| Formula | Symmetry | Theory | Result | experiment |
|---|---|---|---|---|
| FePt2Au | P4/mmm, No. 123 | r²SCAN | net magnetization 1.02 μB/atom | - |
| (NH4)2C2O4·H2O | P21212 | r2SCAN+rVV10 | ΔE_hull 25 meV atom⁻¹; cohesive energy of the solid 4.16 eV per atom; D_calc 1.59 g cm⁻³ | - |
| U2ScB6C3 | P6/mmm | r²SCAN | Drude plasma energy ħΩ_p 2.14 eV; Fermi velocity vF (rms) 2.10 ×10⁵ m/s; ρ0 × λ 25.8 ×10⁻¹⁶ Ω m²; ωp,min 2.13 eV; ħω_p (max) 2.16 eV; ρ0λ along the best axis 23.2 ×10⁻¹⁶ Ω m² | - |
| Ag2Mg2TeO6 | C2/m, No. 12 | r²SCAN | effective electron mass at 4° to the ab-plane normal 0.42 m0; electron effective mass along b 0.59 m0; effective electron mass at 4° to the a direction 0.66 m0 | - |
| Fe4Ir2InSi | P-4m2 | r²SCAN | nearest-neighbour Fe–Ir distance 2.49 Å; nearest-neighbour Ir–Si distance 2.49 Å; dNN(Fe–Fe) 2.53 Å; nearest-neighbour Fe–In distance 2.67 Å | - |
| Si5H8Cl4 | I-4 | r2SCAN+rVV10 | me* (∥ ab) 0.62 m0; electron effective mass along [001] 0.56 m0 | - |
| CaAg2Si2 | P4/nmm, No. 129 | r²SCAN | reflection dip wavelength λ_dip 490 nm; R at the reflectance dip 35 % | - |
| PuSe | R-3m | r²SCAN | modulus of rigidity (G) 43.8 GPa; Young's modulus of elasticity 107 GPa; Poisson's ratio ν 0.22; D_calc 10.5 g cm⁻³; modulus of hydrostatic compression 62.3 GPa; universal anisotropy 2.8 | PuSe (Fm-3m): bulk modulus = 98 GPa |
| HfZrCS | P-3m1 | r²SCAN | mean Hf Bader volume 12.3 Å³; mean Zr Bader volume 12.7 Å³; mean C Bader volume 14.7 Å³; mean S Bader volume 21.1 Å³ | - |
| Ni6BP2 | P-62m, No. 189 | r²SCAN | Ni 3d partial density of states at the Fermi level per eV per Ni atom 0.22; B 2p partial density of states at the Fermi level per eV per B atom 0.090; P 3p partial density of states at the Fermi level per eV per P atom 0.19 | - |
| LaRuO4F | C2/m | r²SCAN | nearest-neighbour Ru–O distance 1.73 Å; nearest-neighbour La–F distance 2.33 Å | - |
| HgAu2Se2 | C2/m, No. 12 | HSE | theoretical lowest direct bandgap 2.06 eV; theoretical band gap in the presence of spin-orbit coupling 1.95 eV; theoretical smallest direct gap including spin–orbit coupling (SOC) 2.03 eV | - |
| SrIn2TiF8 | P2/m, No. 10 | r2SCAN+U+rVV10 | mean Sr Bader volume 17.7 Å³; mean In Bader volume 28.3 Å³; mean Ti Bader volume 6.5 Å³; mean F Bader volume 15.1 Å³ | - |
| Mg5Pd6Cu | Immm | r²SCAN | heat of formation -0.63 eV per atom | - |
| CaBi2Te4 | R-3m, No. 166 | r2SCAN+rVV10 shifted to the HSE06 gap | static refractive index n(0) 3.80; electronic dielectric constant 14.4; 589 nm refractive index 5.04; birefringence Δn at long wavelengths 0.209; optical birefringence at 589 nm 0.593; absorption threshold for vertical transitions at α = 1 μm⁻¹ 1.46 eV | - |
| ordered FeTe0.75S0.25 | P4mm, No. 99 | r2SCAN+rVV10 | second-order elastic constant C11 68.3 GPa; second-order elastic constant C12 20.0 GPa; second-order elastic constant C13 12.3 GPa; second-order elastic constant C33 29.9 GPa; second-order elastic constant C44 13.5 GPa; second-order elastic constant C66 34.0 GPa | - |